Task: estimate the r²SCAN result for AuCa₂CuP₂ [No. 187] (+0.5% (10-10) biaxial strain) (remark: without LO-TO splitting).
Answer: highest Γ-point phonon frequency 286 cm-1

Q: What does r2SCAN+rVV10 give for As₂Ge₂Te₅ [No. 164] (-0.8% (10-10) biaxial strain) (remark: without LO-TO splitting)?
A: The highest Γ-point phonon frequency is 195 cm-1.

Q: What does MACE-MPA-0 (machine-learned potential) give for W4MoN5 [P-6m2] (remark: without LO-TO splitting)?
A: The highest Γ-point phonon frequency is 582 cm-1.

Task: estimate the GGA-PBEsol result for La438 (La₄Ni₃O₈) [No. 139] (remark: doubtful; without LO-TO splitting).
Answer: highest Γ-point phonon frequency 507 cm-1

Task: estimate the PET-MAD-S 1.6 (machine-learned potential) result for Ti3TaIn2C2 [P3m1] (remark: without LO-TO splitting).
Answer: highest Γ-point phonon frequency 629 cm-1

Task: estimate the PET-OMat-S+D3(BJ) (machine-learned potential) result for δ-gallium selenide [No. 186] (+2% axial strain along [1-100] at fixed cross-section) (remark: without LO-TO splitting).
Answer: highest Γ-point phonon frequency 296 cm-1
In experiments on unstrained GaSe (ε, P-6m2), the highest zone-centre phonon is 308 cm⁻¹ (298 K, A1' mode, Raman).

Q: What does r²SCAN give for CuIn₂PSe₂ [No. 119] (remark: without LO-TO splitting)?
A: The highest Γ-point phonon frequency is 315 cm-1.

Task: estimate the GGA-PBEsol result for Cu₄FeS₄ [No. 121] (P = 1.5 GPa) (remark: without LO-TO splitting).
Answer: highest Γ-point phonon frequency 386 cm-1

Task: estimate the HSE06 result for Al₃InSb₄ [No. 156] (+1% (11-20) biaxial strain) (remark: without LO-TO splitting).
Answer: highest Γ-point phonon frequency 322 cm-1

Q: What does PET-OMAD-S (machine-learned potential) give for In2SnS [I-42d] (remark: without LO-TO splitting)?
A: The highest Γ-point phonon frequency is 225 cm-1.

Task: estimate the GGA-PBEsol result for CSiSn₃ [No. 160] (remark: without LO-TO splitting).
Answer: highest Γ-point phonon frequency 704 cm-1

Q: What does GGA-PBEsol give for AlAsO₆Sr₂ [No. 225] (remark: without LO-TO splitting)?
A: The highest Γ-point phonon frequency is 790 cm-1.